Computed values

| formula | system | functional | remark | decadic logarithm of the gas permeability coefficient in mol/(m s Pa), low-concentration limit, 25 °C, median of 5 model cells |
|---|---|---|---|---|
| densified amorphous SiO2 | one H2O molecule | transition-state theory on r2SCAN+rVV10 | not checked against measurements; the glass is a bond-switching model; may hold only below about 10^5 Pa; uncertain by an order of magnitude or more; a real film may be far more permeable; in some cells a lower path may be missing | -28.1 |